Computed values

| crystal | symmetry | method | result |
|---|---|---|---|
| YVO4 | I41/amd | an optimally tuned hybrid (PBE-based, with a spin-orbit correction) | calculated smallest vertical gap minus fundamental gap at the optimally tuned hybrid level 0.00 eV |
| Sr$_2$Bi$_2$O$_2$Te$_3$ | #12 | an optimally tuned hybrid (PBE-based, with a spin-orbit correction) | calculated smallest vertical gap minus fundamental gap at the optimally tuned hybrid level 0.00 eV |
| zircon-type lutetium orthovanadate | - | an optimally tuned hybrid (PBE-based, with a spin-orbit correction) | calculated smallest vertical gap minus fundamental gap at the optimally tuned hybrid level 0.00 eV |
| Sr2Ta2O7 | Cmcm | an optimally tuned hybrid (PBE-based, with a spin-orbit correction) | calculated smallest vertical gap minus fundamental gap at the optimally tuned hybrid level 0.00 eV |
| CaBi2Ta2O9 | Cmc21 | an optimally tuned hybrid (PBE-based, with a spin-orbit correction) | calculated smallest vertical gap minus fundamental gap at the optimally tuned hybrid level 0.05 eV |
| Cu$_2$CdSiSe$_3$S | #8 | an optimally tuned hybrid (PBE-based, with a spin-orbit correction) | calculated smallest vertical gap minus fundamental gap at the optimally tuned hybrid level 0.00 eV |
| Zn3Ta2O8 | C2/c | an optimally tuned hybrid (PBE-based, with a spin-orbit correction) | calculated smallest vertical gap minus fundamental gap at the optimally tuned hybrid level 0.00 eV |
| zinc silicate-I | - | an optimally tuned hybrid (PBE-based, with a spin-orbit correction) | calculated smallest vertical gap minus fundamental gap at the optimally tuned hybrid level 0.00 eV |
| hafnium triselenide (HfSe$_3$) | #11 | an optimally tuned hybrid (PBE-based, with a spin-orbit correction) | calculated smallest vertical gap minus fundamental gap at the optimally tuned hybrid level 0.39 eV |
| NaSrHfNbO$_6$ | #216 | an optimally tuned hybrid (PBE-based, with a spin-orbit correction) | calculated smallest vertical gap minus fundamental gap at the optimally tuned hybrid level 0.00 eV |
| In2SiS3 | P-1 | an optimally tuned hybrid (PBE-based, with a spin-orbit correction) | calculated smallest vertical gap minus fundamental gap at the optimally tuned hybrid level 0.29 eV |
| 2H-silicon | - | an optimally tuned hybrid (PBE-based) | calculated smallest vertical gap minus fundamental gap at the optimally tuned hybrid level 0.70 eV; tuned short-range Hartree–Fock exchange fraction 20.8 %; spread Ω of the Wannier function used in the optimal tuning 1.91 Å² |